Simulation summary

| Compound | Space group | System | Functional | Remark | Result |
|---|---|---|---|---|---|
| VPt14Zn | P4/mmm | neutral Pt vacancy (site 1 of 5), 32-atom cell, from the pure elements | PBEsol | - | defect formation enthalpy ΔHf 0.75 eV |
| MoPt3 | Pmmm | (110) face, 4.5 Å film | r2SCAN+SOC | - | density of electronic states g(E) within roughly 0.2 eV on either side of the Fermi level 0.802 states/eV per atom |
| HfTaSnS6 | P3m1 | F_S (site 3 of 6), 1 in 24 | r²SCAN | - | density of electronic states g(E) within roughly 0.4 eV on either side of the Fermi level 0.310 states/eV per atom |
| IrNi2Zn4 | I4/mmm | Ru_Ir, 1 in 4 | r²SCAN | - | density of electronic states g(E) within roughly 0.4 eV on either side of the Fermi level 0.353 states/eV per atom |
| Rb4Zn2PbSn | Amm2 | neutral V_Sn, 32-atom cell, from the pure elements | PBEsol | doubtful | defect formation enthalpy ΔHf 1.78 eV |
| ordered Ge0.5Si0.5O2 | P2221 | neutral V_O (next to 2 Si), 24-atom cell | HSE06 | - | mean outward displacement of first-shell atoms from the defect site -0.235 Å; maximum atomic displacement in the host lattice 0.544 Å |
| Pd2Ni | I4/mmm | (001) face, 5.4 Å film | PBEsol | - | γ_surf 1.80 J/m² |
| fluorite-type PtSn2 | Fm-3m | (311) face, 3.9 Å film | r2SCAN-L | doubtful: it includes the strain energy of another functional's geometry | γ_surf 0.77 J/m² |
| Pt5InBi | P4/mmm | neutral V_Pt (10-fold site), 28-atom cell | HISS | - | density of electronic states g(E) within roughly 0.4 eV on either side of the Fermi level 0.230 states/eV per atom |
| BaSe3 | P21212 | Br substituting for Se (site 2 of 3), 1 in 24 | r2SCAN+D4 | doubtful | substitution energy E_sub -0.75 eV |
| orthorhombic MnNiGe | - | (010) face, 7.3 Å film | r²SCAN | doubtful | density of electronic states g(E) within roughly 0.2 eV on either side of the Fermi level 0.541 states/eV per atom |
| In6GaP4As3 | Cm | neutral Li_i, 28-atom cell, from the pure elements | r2SCAN+D3(BJ)-ATM | doubtful: it includes the strain energy of another functional's geometry | defect formation enthalpy ΔHf 0.06 eV |
| U2N2Te | I4/mmm | (101) face, 3.7 Å film | HSE06 | doubtful: it includes the strain energy of another functional's geometry | γ_surf 0.89 J/m² |
| Al2Se5 | C2/m | two-dimensional crystal, 4 layers | HSE06+D3 | - | conduction band minimum below the vacuum level 3.67 eV |
| Ti5Ru4Ga | P4/mmm | - | LDA | doubtful | density of electronic states g(E) within roughly 0.2 eV on either side of the Fermi level 0.525 states/eV per atom |
| K2FeCuC6N6 | P-1 | neutral V_N (site 3 of 3), 32-atom cell | DD-RSH-CAM | doubtful | calculated widest band gap in the vicinity of the Fermi level 4.133 eV; calculated occupied-unoccupied gap 4.133 eV |